{"formula": "interstitial O defect in the near-interface region of an amorphous HfO2/monolayer MoS2 stack", "case": "0.0 Å into the monolayer MoS2 from interface 2, bonded to 1 Hf + 1 S at charge 0, bonded to 1 Hf + 1 S at charge -2", "xc": "HISS", "remark": "one site in one model; includes a wider rearrangement of the stack; not converged with the cell's size; the same calculation in HSE06 missed its lab check", "thermodynamic charge transition level ε(0/-2) relative to the valence band maximum of monolayer MoS2 [eV]": 2.05}
{"formula": "interstitial O near the interface of amorphous SiO2 on monolayer MoS2", "case": "0.1 Å into the monolayer MoS2 from interface 1, bonded to 1 S at charge 0, bonded to 1 S at charge -2", "xc": "r2SCAN+rVV10", "remark": "one site in one model; one charge is only metastable; a charge may be bound only by the small cell; the same calculation in HSE06 missed its lab check", "thermodynamic charge transition level ε(0/-1) relative to the valence band maximum of monolayer MoS2 [eV]": 1.96}
{"formula": "interstitial O defect in the near-interface region of an amorphous Al2O3/monolayer MoS2 stack", "case": "0.2 Å into the monolayer MoS2 from interface 1, bonded to 1 S at charge 0, bonded to 1 Al + 1 S at charge -2", "xc": "HSE06+D3(BJ)", "remark": "one site in one model; one charge is only metastable; includes a wider rearrangement of the stack; the defect moves or rebonds away from this site; not converged with the cell's size; this method missed its lab check", "thermodynamic charge transition level ε(0/-1) relative to the valence band maximum of monolayer MoS2 [eV]": 2.30, "E_C − ε(0/-1) for monolayer MoS2 [eV]": -0.18, "(0/-1) charge transition level above the a-Al2O3 VBM [eV]": 2.84, "trap level (0/-1) below E_C of a-Al2O3 [eV]": 2.60, "thermodynamic charge transition level ε(0/-2) relative to the valence band maximum of monolayer MoS2 [eV]": 2.27, "E_C − ε(0/-2) for monolayer MoS2 [eV]": -0.15}